Simulation summary

Calculations on Sr5In2Al3Sn [P-6m2] with r²SCAN yield a shortest Al–Al distance of 2.76 angstrom, a first-neighbor distance r(In–Al) of 2.84 angstrom, a first-neighbor distance r(Sr–In) of 3.33 angstrom and a first-neighbor distance r(Sr–Sn) of 3.39 angstrom.
Calculations on hexagonal intermetallic MoGaAl$_4$ [#182] with r²SCAN yield a first-neighbor distance r(Ga–Al) of 2.72 angstrom, a first-neighbor distance r(Mo–Al) of 2.72 angstrom and a shortest Al–Al distance of 2.74 angstrom.
With r²SCAN+rVV10, we obtain for monoclinic KSnAsTe$_3$ [#11] a first-neighbor distance r(As–Te) of 2.71 angstrom, a first-neighbor distance r(Sn–Te) of 2.87 angstrom and a first-neighbor distance r(K–Sn) of 3.54 angstrom.
With r²SCAN, we obtain for tetragonal YCu$_2$F$_8$ (yttrium copper fluoride) [#97] a first-neighbor distance r(Cu–F) of 1.82 angstrom and a first-neighbor distance r(Y–F) of 2.27 angstrom.
Calculations on tetragonal La$_2$InF$_2$ (lanthanum indium fluoride) [#139] with r²SCAN yield a first-neighbor distance r(La–F) of 2.55 angstrom and a first-neighbor distance r(La–In) of 3.44 angstrom.
With r²SCAN+rVV10, we obtain for C22H30N4O2 [P-1] a first-neighbor distance r(H–O) of 1.01 angstrom, a first-neighbor distance r(C–H) of 1.08 angstrom, a first-neighbor distance r(C–N) of 1.31 angstrom, a first-neighbor distance r(C–O) of 1.35 angstrom and a shortest C–C distance of 1.37 angstrom.
Calculations on tetragonal intermetallic Ir$_2$NbGa [#139] with r²SCAN yield a first-neighbor distance r(Ir–Ga) of 2.74 angstrom and a first-neighbor distance r(Ir–Nb) of 2.74 angstrom.
Calculations on monoclinic Fe$_2$NbSe$_3$ (iron niobium selenide) [#11] with r²SCAN+rVV10 yield a shortest Fe–Fe distance of 2.38 angstrom, a first-neighbor distance r(Fe–Se) of 2.44 angstrom and a first-neighbor distance r(Nb–Se) of 2.54 angstrom.
With r²SCAN+rVV10, we obtain for monoclinic Na$_3$Y$_2$NpSe$_6$ (sodium yttrium neptunium selenide) [#12] a first-neighbor distance r(Y–Se) of 2.87 angstrom, a first-neighbor distance r(Np–Se) of 2.93 angstrom and a first-neighbor distance r(Na–Se) of 2.97 angstrom.
Calculations on tetragonal intermetallic MnIn$_5$ [#140] with r²SCAN yield a first-neighbor distance r(Mn–In) of 2.78 angstrom.
With r²SCAN, we obtain for rhombohedral intermetallic Mg$_7$In$_{12}$Sn [#148] a first-neighbor distance r(Mg–In) of 2.97 angstrom and a first-neighbor distance r(Mg–Sn) of 3.06 angstrom.
Calculations on tetragonal KFeP (potassium iron phosphide) [#129] with r²SCAN+rVV10 yield a first-neighbor distance r(Fe–P) of 2.31 angstrom and a first-neighbor distance r(K–P) of 3.25 angstrom.
With r²SCAN, we obtain for monoclinic intermetallic YAgAl [#12] a first-neighbor distance r(Ag–Al) of 2.62 angstrom and a first-neighbor distance r(Y–Ag) of 3.12 angstrom.
Calculations on tetragonal intermetallic Sc$_5$Cu$_2$Bi [#140] with r²SCAN yield a first-neighbor distance r(Sc–Cu) of 2.71 angstrom and a first-neighbor distance r(Sc–Bi) of 3.03 angstrom.
With r²SCAN, we obtain for tetragonal ZnGa$_2$GeN$_4$ [#121] a first-neighbor distance r(Ge–N) of 1.86 angstrom, a first-neighbor distance r(Ga–N) of 1.95 angstrom and a first-neighbor distance r(Zn–N) of 2.03 angstrom.
Calculations on tetragonal intermetallic Ti$_2$RhZn [#123] with r²SCAN yield a first-neighbor distance r(Ti–Rh) of 2.67 angstrom and a first-neighbor distance r(Ti–Zn) of 2.71 angstrom.
With r²SCAN, we obtain for Na2UO2Se2 [C2/m] a first-neighbor distance r(U–O) of 1.84 angstrom, a first-neighbor distance r(Na–O) of 2.47 angstrom and a first-neighbor distance r(U–Se) of 2.82 angstrom.
With r²SCAN, we obtain for Pd3GaSb [P21/m] a first-neighbor distance r(Pd–Ga) of 2.43 angstrom and a first-neighbor distance r(Pd–Sb) of 2.58 angstrom.
With r²SCAN, we obtain for Ni4PdCu4 [I4/mmm] a shortest Ni–Ni distance of 2.37 angstrom, a shortest Cu–Cu distance of 2.46 angstrom and a first-neighbor distance r(Pd–Cu) of 2.57 angstrom.
Calculations on La6MnSb15 [Imm2] with r²SCAN+rVV10 yield a first-neighbor distance r(Mn–Sb) of 2.66 angstrom, a shortest Sb–Sb distance of 2.94 angstrom and a first-neighbor distance r(La–Sb) of 3.27 angstrom.
With r²SCAN+U, we obtain for trigonal Tl$_3$Mg$_2$CoF$_9$ (thallium magnesium cobalt fluoride) [#164] a first-neighbor distance r(Mg–F) of 2.03 angstrom, a first-neighbor distance r(Co–F) of 2.08 angstrom and a first-neighbor distance r(Tl–F) of 2.88 angstrom.
Calculations on orthorhombic C$_4$H$_{11}$NO$_2$S [#31] with r²SCAN+rVV10 yield a first-neighbor distance r(H–N) of 1.02 angstrom, a first-neighbor distance r(C–H) of 1.09 angstrom, a first-neighbor distance r(O–S) of 1.45 angstrom and a shortest C–C distance of 1.52 angstrom.
With r²SCAN, we obtain for trigonal ordered Ba$_{0.5}$Sr$_{0.5}$PdIn [#164] a first-neighbor distance r(Pd–In) of 2.72 angstrom, a first-neighbor distance r(Sr–Pd) of 3.39 angstrom and a first-neighbor distance r(Ba–In) of 3.63 angstrom.
With r²SCAN, we obtain for hexagonal intermetallic Mg$_3$CoRh$_2$Sn$_3$ [#189] a first-neighbor distance r(Co–Sn) of 2.63 angstrom, a first-neighbor distance r(Rh–Sn) of 2.72 angstrom and a first-neighbor distance r(Mg–Rh) of 2.83 angstrom.
Calculations on tetragonal SrRh$_2$GeP [#107] with r²SCAN yield a first-neighbor distance r(Rh–P) of 2.32 angstrom, a first-neighbor distance r(Rh–Ge) of 2.46 angstrom and a first-neighbor distance r(Sr–P) of 3.28 angstrom.
With r²SCAN+rVV10, we obtain for HfZr2Bi3 [Cmcm] a first-neighbor distance r(Hf–Bi) of 2.89 angstrom and a first-neighbor distance r(Zr–Bi) of 3.02 angstrom.
With r²SCAN, we obtain for monoclinic RbBa$_2$OsO$_6$ (rubidium barium osmium oxide) [#14] a first-neighbor distance r(Os–O) of 1.86 angstrom, a first-neighbor distance r(Ba–O) of 2.61 angstrom and a first-neighbor distance r(Rb–O) of 2.71 angstrom.
Calculations on triclinic C$_{12}$H$_{12}$N$_2$ [#2] with r²SCAN+rVV10 yield a first-neighbor distance r(H–N) of 1.03 angstrom, a first-neighbor distance r(C–H) of 1.08 angstrom, a first-neighbor distance r(C–N) of 1.33 angstrom and a shortest C–C distance of 1.38 angstrom.
Calculations on Cs2KVF6 [R-3m] with r²SCAN+U yield a first-neighbor distance r(V–F) of 1.95 angstrom, a first-neighbor distance r(K–F) of 2.57 angstrom and a first-neighbor distance r(Cs–F) of 3.21 angstrom.
Calculations on Ti2Mn2Ir2GaAl [C222] with r²SCAN yield a first-neighbor distance r(Ir–Al) of 2.64 angstrom, a first-neighbor distance r(Ti–Ir) of 2.64 angstrom, a first-neighbor distance r(Mn–Ga) of 2.65 angstrom and a first-neighbor distance r(Ti–Mn) of 2.65 angstrom.
Calculations on monoclinic Tl$_2$Pb$_2$NpO$_6$ (thallium lead neptunium oxide) [#12] with r²SCAN+U yield a first-neighbor distance r(Np–O) of 1.99 angstrom, a first-neighbor distance r(Pb–O) of 2.34 angstrom and a first-neighbor distance r(Tl–O) of 2.65 angstrom.
With r²SCAN, we obtain for monoclinic intermetallic Cu$_2$Au$_2$In [#12] a shortest Cu–Cu distance of 2.65 angstrom, a first-neighbor distance r(Cu–Au) of 2.71 angstrom and a first-neighbor distance r(Au–In) of 2.80 angstrom.